Relaxed structures from a DFT study of these cases:
- an O vacancy with added H near the interface of amorphous HfO2 on amorphous Al2O3
- an O vacancy near the interface of amorphous HfO2 on amorphous Al2O3

They can include metastable forms and reference structures, such as a clean host or a free molecule. Learned potentials proposed many of the starting structures, and made any amorphous part.

A periodic cell (Al52HHf40O157, net moment 1 μB), relaxed in HSE06:
250
Lattice="11 0 0 0 11 0 0 0 23.3476" pbc="T T T"
Al 3.315 7.17 0.014
O 0.764 4.525 0.146
Hf 0.051 6.56 0.247
Hf 1.2 9.515 0.335
Hf 4.702 2.295 0.435
O 2.416 0.184 0.516
O 9.68 3.076 0.505
O 3.762 5.461 0.52
O 7.142 7.269 0.601
Hf 8.175 1.842 0.803
Hf 4.521 9.999 0.967
O 1.75 7.619 1.148
O 10.054 8.229 1.146
Hf 8.07 8.949 1.081
O 4.425 7.826 1.328
O 8.595 10.986 1.468
O 7.463 4.984 1.584
O 1.002 1.954 1.669
O 6.318 9.829 1.793
Hf 5.345 5.811 1.858
O 4.4 1.14 1.993
O 5.056 3.75 1.953
O 10.179 5.638 2.002
Hf 0.072 3.779 2.149
O 0.864 9.877 2.331
O 7.052 1.756 2.602
O 3.413 9.931 2.619
Hf 2.345 0.727 2.744
O 1.628 4.421 3.057
Hf 2.894 7.992 3.055
Hf 10.652 8.359 3.145
O 8.436 9.033 3.158
Hf 8.424 5.261 3.325
O 3.893 6.269 3.316
Hf 7.385 10.892 3.369
O 9.535 3.483 3.518
O 6.59 6.462 3.485
Hf 5.29 2.626 3.664
O 1.169 7.211 3.682
O 3.484 1.813 4.129
O 9.41 6.96 4.17
O 7.083 3.958 4.324
O 1.25 0.866 4.424
O 8.959 0.565 4.478
O 4.506 4.222 4.61
Hf 2.602 5.149 4.614
Hf 7.455 7.926 4.728
O 6.361 9.745 4.724
O 3.229 8.54 4.927
Hf 8.382 2.507 5.043
O 10.748 9.164 4.967
O 6.449 1.551 5.139
Hf 10.768 0.108 5.479
O 1.899 3.503 5.567
Hf 5.698 5.555 5.637
O 7.731 6.035 5.736
O 5.758 7.584 5.862
O 1.297 6.04 6.028
Hf 4.636 9.276 6.02
O 4.172 0.259 6.092
Hf 2.619 1.618 6.087
O 10.034 5.07 6.12
Hf 10.494 7.171 6.081
O 10.277 2.083 6.174
O 8.575 8.59 6.218
O 3.79 5.884 6.442
O 1.399 0.02 6.798
O 8.089 3.154 6.903
O 4.339 2.808 7.007
Hf 0.615 4.104 6.997
Hf 5.638 1.234 7.198
O 0.894 8.206 7.278
O 9.89 10.631 7.407
O 7.711 0.811 7.511
O 6.251 4.999 7.508
Hf 8.402 5.091 7.473
Hf 2.507 6.961 7.631
Hf 7.917 9.827 7.572
O 5.874 10.104 7.679
O 1.6 2.41 7.827
O 9.557 6.894 7.847
O 3.681 8.687 7.824
Hf 9.415 1.778 8.073
O 10.055 3.785 8.409
O 1.504 5.301 8.37
Hf 0.646 9.935 8.367
Hf 4.869 4.023 8.631
O 3.886 0.787 8.685
O 5.995 2.359 8.94
O 4.113 5.88 9.337
O 0.004 0.808 9.368
O 8.324 9.218 9.363
Hf 4.286 9.91 9.411
O 8.333 5.438 9.52
Hf 2.212 1.651 9.615
O 3.171 3.511 9.683
O 2.135 10.357 9.741
Hf 9.381 7.321 9.848
O 10.867 8.682 9.796
O 2.168 7.292 9.856
O 8.866 2.142 9.987
O 5.795 8.428 10.012
Hf 2.162 5.24 10.257
O 5.841 10.927 10.445
Hf 9.559 4.03 10.494
O 0.772 3.794 10.554
O 5.593 3.974 10.813
Hf 5.582 1.882 10.88
Hf 4.541 7.14 10.869
O 10.48 5.999 10.959
Hf 7.24 9.596 11.076
O 3.642 8.927 11.18
Hf 10.201 0.837 11.29
O 3.701 1.512 11.264
Hf 1.473 8.898 11.252
O 8.339 7.844 11.501
O 1.273 1.461 11.596
O 8.258 0.251 11.777
O 8.24 4.419 12.042
O 3.098 6.031 12.04
O 10.146 2.698 12.103
Al 6.516 4.731 12.057
O 6.103 6.472 12.059
O 10.99 10.106 12.103
Al 0.842 3.198 12.222
Al 2.728 1.222 12.741
O 6.48 2.065 12.693
Al 10.616 6.25 12.709
H 0.731 7.532 12.848
Al 7.454 7.315 12.985
O 6.819 9.078 13.013
O 0.587 4.814 13.103
Al 8.135 1.322 13.318
O 2.133 10.503 13.267
O 2.209 2.943 13.359
O 9.001 6.309 13.565
O 4.256 0.662 13.659
O 9.84 0.73 13.681
Al 2.998 6.501 13.735
O 6.582 4.558 13.853
Al 0.353 10.668 13.87
Al 8.364 4.52 13.967
O 3.566 8.179 14.042
Al 5.645 1.546 14.194
O 8.636 2.794 14.298
Al 3.577 10.034 14.273
O 7.037 0.472 14.527
O 4.469 5.868 14.537
Al 1.496 4.088 14.674
Al 6.852 9.715 14.668
O 6.765 7.305 14.764
O 0.866 1.205 14.907
Al 10.224 2.103 14.915
O 1.996 5.83 15.058
Al 4.952 7.586 15.079
Al 5.45 4.582 15.171
O 10.834 9.629 15.211
O 10.823 3.805 15.346
O 5.198 9.51 15.309
O 5.252 2.786 15.417
O 8.238 9.174 15.624
O 8.418 5.186 15.805
O 3.1 10.827 15.797
Al 8.216 7.296 15.896
Al 2.199 1.351 16.042
O 2.398 3.204 15.986
O 9.986 7.067 16.196
O 9.651 1.205 16.328
Al 10.234 5.172 16.432
Al 9.335 10.41 16.354
Al 0.059 8.447 16.501
O 4.34 7.352 16.711
Al 2.264 6.247 16.818
O 5.872 4.881 16.905
Al 4.355 10.318 17.025
O 1.629 7.913 17.15
Al 5.526 2.392 17.19
O 0.722 5.495 17.338
O 5.33 0.721 17.387
O 7.264 2.848 17.387
Al 7.654 4.66 17.355
O 7.376 7.164 17.496
Al 8.528 1.65 17.575
O 10.362 9.69 17.631
O 8.032 10.973 17.615
O 2.5 1.556 17.747
Al 2.545 3.39 17.778
Al 5.64 7.63 17.843
O 9.591 4.381 17.941
O 3.2 5.177 17.889
O 5.532 9.343 18.041
O 2.961 10.075 18.205
O 4.413 3.173 18.415
Al 4.907 4.985 18.46
Al 2.124 8.658 18.685
Al 6.873 10.271 18.698
O 1.175 3.549 18.944
Al 0.163 5.052 19.029
O 9.153 2.055 19.142
O 7.636 5.131 19.089
O 5.328 6.581 19.186
Al 10.704 10.38 19.235
Al 2.693 0.515 19.251
Al 8.028 6.977 19.28
O 0.865 0.64 19.549
O 9.749 6.878 19.505
O 7.656 8.87 19.5
Al 8.833 3.841 19.596
O 0.688 8.991 19.673
O 1.139 6.264 19.945
O 3.071 7.931 19.945
O 6.719 0.438 20.098
Al 1.008 2.314 20.196
O 2.759 2.003 20.282
O 5.363 4.442 20.269
Al 3.984 3.222 20.392
O 9.462 10.785 20.389
Al 8.28 1.284 20.534
O 10.283 4.234 20.546
Al 0.023 7.557 20.456
O 3.793 10.658 20.533
Al 2.706 6.323 20.78
O 7.849 3.044 20.86
Al 5.739 6.099 20.985
O 7.275 6.997 20.996
O 2.994 4.547 21.116
Al 3.991 8.903 21.14
Al 7.257 8.735 21.208
Al 5.294 0.32 21.252
O 5.078 2.255 21.415
O 5.672 9.389 21.531
Al 6.397 3.497 21.641
O 4.335 6.977 21.713
O 0.494 2.427 21.907
Al 9.549 10.636 22.135
O 0.071 8.086 22.162
O 8.49 1.022 22.307
Al 10.387 3.881 22.356
O 6.413 5.107 22.399
O 1.948 6.36 22.418
O 8.392 9.324 22.431
O 9.45 5.54 22.72
O 3.134 8.981 22.776
Al 2.515 4.581 22.892
O 0.082 10.958 22.879
O 5.176 0.405 23.026
O 2.84 2.821 23.222
Al 1.362 1.579 23.281
O 6.629 2.732 23.294
Al 7.786 5.736 23.334

A periodic cell (Al52HHf40O157, charge -1), relaxed in HSE06:
250
Lattice="11 0 0 0 11 0 0 0 23.3476" pbc="T T T"
Al 7.793 5.762 0.004
O 0.755 4.538 0.132
Hf 0.049 6.571 0.247
Hf 1.19 9.507 0.339
Hf 4.71 2.335 0.426
O 2.405 0.185 0.501
O 9.666 3.106 0.494
O 3.756 5.473 0.495
O 7.161 7.298 0.607
Hf 8.174 1.844 0.784
Hf 4.543 10.012 0.926
O 1.771 7.604 1.121
Hf 8.101 8.98 1.109
O 10.099 8.261 1.166
O 4.435 7.844 1.284
O 8.616 10.991 1.44
O 0.979 1.96 1.631
O 7.46 5.014 1.598
Hf 5.337 5.833 1.83
O 6.324 9.854 1.788
O 5.06 3.78 1.924
O 4.39 1.188 1.971
O 10.184 5.679 2.016
Hf 0.048 3.78 2.129
O 0.944 9.793 2.362
O 7.024 1.768 2.503
O 3.47 9.965 2.582
Hf 2.329 0.723 2.71
O 1.625 4.411 2.984
Hf 2.919 8.041 3.013
Hf 10.691 8.257 3.19
O 8.419 9.019 3.173
O 3.916 6.32 3.302
Hf 8.385 5.261 3.363
Hf 7.326 10.931 3.39
O 9.509 3.504 3.519
O 6.559 6.491 3.478
Hf 5.262 2.637 3.641
O 1.257 7.12 3.654
O 3.458 1.79 4.098
O 9.421 6.936 4.224
O 1.172 0.898 4.315
O 7.019 3.931 4.281
O 8.984 0.564 4.388
O 4.385 4.237 4.525
Hf 2.472 5.252 4.569
Hf 7.437 7.938 4.729
O 6.373 9.731 4.763
O 6.493 1.431 4.916
O 3.2 8.623 4.875
Hf 8.347 2.466 4.987
O 10.734 9.139 4.956
Hf 10.767 0.112 5.412
O 1.819 3.575 5.542
Hf 5.555 5.599 5.483
O 7.69 5.989 5.658
O 5.764 7.595 5.872
Hf 2.686 1.706 6.043
O 1.122 6.091 6.03
Hf 4.595 9.248 6.047
O 4.15 0.194 6.127
O 10.239 2.069 6.144
O 9.944 5.053 6.222
Hf 10.28 7.137 6.23
O 3.655 6.068 6.253
O 8.558 8.498 6.302
O 1.424 0.054 6.703
O 4.372 2.65 6.769
O 8.014 3.086 6.851
Hf 0.577 4.076 7.038
Hf 5.535 1.195 7.312
O 6.098 4.955 7.272
O 0.688 8.222 7.345
O 7.648 0.752 7.41
Hf 8.231 5.004 7.42
O 9.878 10.641 7.376
Hf 2.336 7.008 7.543
Hf 7.885 9.8 7.617
O 1.635 2.42 7.805
O 3.559 8.696 7.809
O 5.843 10.005 7.769
Hf 9.363 1.712 8.025
O 9.361 6.735 8.101
O 1.641 5.221 8.302
Hf 0.726 10.086 8.305
O 9.966 3.707 8.474
O 3.983 0.781 8.772
Hf 5.402 4.226 8.987
O 6.045 2.304 9.06
O 0.041 0.868 9.319
O 3.533 3.542 9.398
O 7.518 4.721 9.374
O 8.4 9.34 9.429
Hf 4.24 9.862 9.432
O 4.39 5.976 9.531
Hf 2.256 1.837 9.655
O 2.037 7.202 9.745
O 2.156 10.36 9.726
O 10.936 8.936 9.825
O 8.727 1.868 9.932
Hf 9.643 7.479 10.015
Hf 2.484 5.186 10.149
O 5.819 8.447 10.083
Hf 9.059 3.856 10.438
O 1.343 3.601 10.519
O 5.742 10.857 10.638
O 10.067 5.598 10.743
Hf 5.52 1.815 10.954
O 5.481 3.914 11.103
Hf 4.67 7.188 11.079
Hf 7.267 9.615 11.11
Hf 10.243 0.777 11.246
O 3.541 8.852 11.185
O 3.616 1.633 11.308
Hf 1.396 8.715 11.289
O 8.323 7.807 11.457
O 1.219 1.381 11.666
O 10.161 2.742 11.83
O 8.302 0.21 11.863
O 3.188 5.999 12.008
Al 0.846 3.224 12.144
O 8.085 4.307 12.143
O 6.173 6.44 12.217
O 0.041 10.036 12.159
Al 6.406 4.68 12.309
Al 10.576 6.223 12.405
O 6.517 2.029 12.735
Al 2.685 1.222 12.778
O 0.589 4.845 12.976
Al 7.552 7.301 13.021
H 1.552 7.653 13.022
O 6.904 9.053 13.056
Al 8.181 1.316 13.34
O 2.146 2.93 13.384
O 2.169 10.522 13.364
O 9.011 6.241 13.507
O 4.314 0.665 13.604
O 9.947 0.817 13.626
Al 2.882 6.631 13.662
Al 0.394 10.68 13.884
Al 8.375 4.52 14.027
O 3.738 8.219 13.973
O 6.57 4.493 14.053
Al 5.683 1.53 14.229
O 8.706 2.797 14.292
Al 3.66 10.066 14.284
O 4.411 5.846 14.524
O 7.092 0.472 14.58
Al 1.501 4.143 14.624
Al 6.888 9.71 14.703
O 6.803 7.294 14.802
Al 10.286 2.12 14.933
O 0.893 1.198 14.988
O 1.971 5.879 15.038
Al 4.99 7.528 15.058
O 10.824 9.656 15.221
O 10.849 3.847 15.32
Al 5.333 4.553 15.254
O 5.247 9.539 15.363
O 5.211 2.719 15.497
O 8.259 9.175 15.672
O 8.452 5.203 15.835
O 3.222 10.924 15.8
Al 8.229 7.312 15.943
Al 2.26 1.407 16.041
O 2.419 3.266 15.975
O 9.997 7.086 16.214
O 9.655 1.22 16.32
Al 10.264 5.2 16.43
Al 9.351 10.425 16.378
Al 0.069 8.465 16.496
O 4.339 7.339 16.688
Al 2.294 6.27 16.793
O 5.863 4.889 16.939
Al 4.394 10.329 17.044
O 1.645 7.936 17.136
Al 5.545 2.363 17.261
O 0.754 5.511 17.334
O 7.279 2.864 17.403
Al 7.653 4.684 17.363
O 7.369 7.168 17.516
O 5.413 0.686 17.551
Al 8.552 1.67 17.58
O 10.384 9.7 17.642
O 8.056 10.995 17.634
O 2.557 1.602 17.746
Al 2.553 3.433 17.77
Al 5.628 7.621 17.838
O 3.218 5.195 17.888
O 9.628 4.407 17.952
O 5.513 9.321 18.063
O 2.955 10.101 18.181
O 4.428 3.186 18.447
Al 4.916 4.993 18.492
Al 2.128 8.681 18.674
Al 6.824 10.332 18.675
O 1.19 3.561 18.941
Al 0.184 5.061 19.017
O 9.182 2.079 19.142
O 7.653 5.155 19.092
Al 2.709 0.539 19.239
O 5.323 6.592 19.193
Al 10.718 10.394 19.239
Al 8.021 7.023 19.291
O 0.879 0.662 19.516
O 9.737 6.941 19.514
O 7.628 8.92 19.495
Al 8.852 3.869 19.594
O 0.711 9.015 19.685
O 1.139 6.292 19.923
O 3.084 7.948 19.924
O 6.732 0.462 20.113
Al 1.012 2.324 20.189
O 2.759 2.009 20.297
O 5.371 4.466 20.286
Al 3.984 3.232 20.395
O 9.482 10.803 20.391
Al 8.297 1.301 20.527
O 10.298 4.269 20.544
Al 0.027 7.582 20.458
O 3.812 10.675 20.509
O 7.862 3.067 20.848
Al 2.708 6.341 20.76
Al 5.744 6.125 20.995
O 7.267 7.036 20.993
O 2.991 4.563 21.093
Al 3.992 8.923 21.128
Al 5.302 0.35 21.249
Al 7.254 8.775 21.207
O 5.091 2.275 21.398
Al 6.411 3.523 21.633
O 5.664 9.411 21.56
O 4.329 6.994 21.702
O 0.482 2.434 21.891
Al 9.548 10.646 22.139
O 0.071 8.101 22.165
O 8.495 1.036 22.288
Al 10.383 3.898 22.349
O 6.425 5.136 22.404
O 1.939 6.365 22.391
O 8.399 9.335 22.433
O 9.447 5.561 22.72
O 3.114 8.993 22.748
Al 2.505 4.592 22.874
O 0.083 10.964 22.879
O 5.186 0.443 23.016
O 2.838 2.832 23.195
Al 1.357 1.58 23.259
O 6.64 2.759 23.267
Al 3.304 7.181 23.338

A periodic cell (Al52HHf40O157, charge -1), relaxed in HSE06:
250
Lattice="11 0 0 0 11 0 0 0 23.3476" pbc="T T T"
Al 3.314 7.178 0.01
O 0.763 4.535 0.146
Hf 0.048 6.57 0.252
Hf 1.196 9.525 0.337
Hf 4.709 2.315 0.436
O 2.41 0.196 0.498
O 9.678 3.084 0.507
O 3.766 5.472 0.519
O 7.136 7.278 0.607
Hf 8.172 1.848 0.802
Hf 4.526 10.009 0.954
O 1.749 7.626 1.144
Hf 8.066 8.961 1.098
O 10.046 8.233 1.162
O 4.428 7.836 1.32
O 8.589 10.992 1.467
O 7.464 4.994 1.58
O 1.006 1.973 1.658
O 6.31 9.841 1.811
Hf 5.348 5.833 1.867
O 4.391 1.154 1.98
O 5.058 3.77 1.954
O 10.18 5.647 2.004
Hf 0.077 3.789 2.159
O 0.863 9.883 2.328
O 7.031 1.765 2.582
O 3.406 9.946 2.593
Hf 2.349 0.745 2.73
O 1.627 4.443 3.064
Hf 2.899 8.011 3.051
Hf 10.653 8.362 3.166
O 8.427 9.05 3.176
Hf 8.429 5.279 3.317
O 3.895 6.286 3.313
Hf 7.367 10.912 3.393
O 9.537 3.503 3.527
O 6.61 6.483 3.489
Hf 5.298 2.65 3.671
O 1.183 7.225 3.686
O 3.501 1.821 4.124
O 9.411 6.966 4.185
O 7.088 3.985 4.33
O 1.23 0.928 4.375
O 8.957 0.607 4.457
O 4.516 4.247 4.62
Hf 2.604 5.181 4.629
Hf 7.462 7.933 4.754
O 6.387 9.758 4.774
O 3.249 8.583 4.904
O 10.739 9.202 4.962
O 6.456 1.56 5.118
Hf 8.369 2.54 5.067
Hf 10.763 0.157 5.435
O 1.908 3.522 5.554
Hf 5.708 5.56 5.687
O 7.729 6.057 5.792
O 5.748 7.588 5.862
O 1.291 6.051 6.044
O 4.18 0.263 6.105
Hf 2.642 1.648 6.081
Hf 10.469 7.191 6.14
Hf 4.627 9.274 6.063
O 10.277 2.123 6.165
O 10.023 5.1 6.163
O 8.601 8.561 6.259
O 3.787 5.892 6.457
O 1.423 0.053 6.714
O 8.079 3.187 6.925
O 4.348 2.818 7.015
Hf 0.604 4.082 6.987
Hf 5.618 1.22 7.254
O 0.9 8.231 7.27
O 9.901 10.675 7.371
O 7.696 0.819 7.497
Hf 8.418 5.12 7.547
O 6.25 5.045 7.573
Hf 7.929 9.832 7.59
Hf 2.47 6.92 7.675
O 5.874 10.088 7.711
O 1.622 2.402 7.807
O 3.647 8.675 7.846
O 9.627 6.898 7.944
Hf 9.408 1.778 8.073
Hf 0.699 10.005 8.294
O 10.058 3.766 8.424
O 1.538 5.208 8.357
O 3.891 0.774 8.72
Hf 4.836 4.05 8.652
O 5.978 2.377 8.954
O 0.035 0.852 9.343
O 3.999 5.967 9.31
O 8.332 9.275 9.376
Hf 4.247 9.875 9.454
O 8.397 5.437 9.584
Hf 2.167 1.725 9.663
O 3.186 3.537 9.693
O 10.831 8.919 9.741
O 2.118 10.31 9.746
O 1.796 7.23 9.832
O 8.854 2.085 9.976
Hf 9.597 7.299 9.998
O 5.771 8.437 10.05
Hf 2.029 5.228 10.318
O 0.866 3.546 10.511
Hf 9.559 3.97 10.517
O 5.792 10.913 10.514
O 5.581 4.004 10.805
Hf 5.54 1.878 10.875
O 10.673 5.745 10.92
Hf 4.613 7.041 10.904
O 3.52 8.741 11.121
Hf 7.239 9.577 11.064
Hf 1.336 8.768 11.229
Hf 10.208 0.769 11.273
O 3.661 1.526 11.273
O 8.316 7.802 11.432
O 1.259 1.341 11.645
H 10.688 7.802 11.692
O 8.262 0.233 11.786
O 8.244 4.35 12.047
O 3.185 5.94 11.965
O 10.154 2.629 12.098
Al 6.528 4.679 12.084
O 6.178 6.428 12.07
O 10.988 10.07 12.142
Al 0.869 3.079 12.238
O 6.472 2.072 12.675
Al 10.882 6.313 12.712
Al 2.735 1.145 12.759
Al 7.534 7.274 12.973
O 6.884 9.035 13.014
O 0.692 4.704 13.065
Al 8.152 1.311 13.311
O 2.132 10.466 13.322
O 2.234 2.825 13.394
O 9.097 6.275 13.508
O 4.298 0.585 13.61
Al 2.743 6.586 13.611
O 9.841 0.702 13.704
O 6.607 4.535 13.876
Al 0.354 10.646 13.893
Al 8.408 4.518 13.955
O 3.573 8.172 13.996
Al 5.647 1.517 14.168
O 8.651 2.781 14.297
Al 3.599 9.998 14.285
O 7.037 0.45 14.508
O 4.397 5.826 14.453
Al 1.53 4.056 14.662
O 6.774 7.258 14.749
Al 6.85 9.684 14.659
Al 10.228 2.086 14.927
O 0.854 1.173 14.953
Al 4.918 7.488 15.005
Al 5.397 4.571 15.126
O 1.991 5.789 15.08
O 10.817 9.618 15.234
O 10.841 3.793 15.34
O 5.2 9.474 15.309
O 5.237 2.746 15.403
O 8.227 9.156 15.635
O 8.44 5.18 15.798
O 3.146 10.855 15.793
Al 8.211 7.281 15.894
Al 2.205 1.347 16.048
O 2.415 3.187 15.996
O 9.977 7.058 16.221
O 9.648 1.193 16.338
Al 10.257 5.168 16.425
Al 9.335 10.393 16.354
Al 0.055 8.428 16.507
O 4.315 7.295 16.666
Al 2.294 6.239 16.803
O 5.855 4.86 16.874
Al 4.362 10.309 17.021
Al 5.528 2.372 17.178
O 1.631 7.905 17.151
Al 7.642 4.655 17.326
O 0.737 5.492 17.348
O 5.362 0.694 17.442
O 7.264 2.841 17.376
O 7.356 7.151 17.483
Al 8.523 1.638 17.573
O 10.357 9.677 17.643
O 8.025 10.964 17.614
O 2.507 1.549 17.757
Al 2.547 3.385 17.781
Al 5.614 7.602 17.796
O 9.608 4.38 17.945
O 3.198 5.162 17.911
O 5.505 9.309 18.029
O 2.953 10.07 18.198
O 4.423 3.156 18.414
Al 4.912 4.969 18.447
Al 2.113 8.655 18.681
Al 6.826 10.286 18.67
O 1.178 3.535 18.951
Al 0.169 5.035 19.02
O 9.149 2.05 19.138
O 7.627 5.128 19.063
O 5.321 6.573 19.163
Al 10.697 10.372 19.238
Al 2.692 0.508 19.251
Al 8.003 6.991 19.262
O 9.717 6.911 19.517
O 7.622 8.887 19.487
O 0.863 0.631 19.555
Al 8.829 3.843 19.58
O 0.688 8.989 19.684
O 3.064 7.927 19.939
O 1.117 6.259 19.955
O 6.709 0.438 20.098
Al 1.008 2.303 20.199
O 2.759 1.994 20.292
O 5.358 4.443 20.265
Al 3.979 3.222 20.389
O 9.456 10.782 20.394
Al 8.272 1.282 20.527
O 10.273 4.235 20.546
Al 0.005 7.558 20.46
O 3.795 10.653 20.527
O 7.84 3.045 20.845
Al 2.694 6.322 20.771
Al 5.731 6.104 20.969
O 7.26 7.008 20.983
O 2.99 4.549 21.114
Al 3.989 8.899 21.135
Al 7.248 8.747 21.197
Al 5.291 0.325 21.253
O 5.075 2.262 21.416
O 5.664 9.394 21.548
Al 6.396 3.506 21.631
O 4.331 6.982 21.704
O 0.493 2.432 21.907
Al 9.535 10.637 22.139
O 0.06 8.089 22.168
O 8.481 1.028 22.303
Al 10.383 3.889 22.356
O 6.414 5.117 22.387
O 1.948 6.367 22.416
O 8.377 9.327 22.437
O 9.446 5.55 22.723
O 3.13 8.986 22.77
Al 2.515 4.593 22.892
O 0.068 10.958 22.881
O 5.185 0.422 23.026
O 2.845 2.834 23.221
Al 1.367 1.595 23.276
O 6.634 2.749 23.287
Al 7.779 5.748 23.329
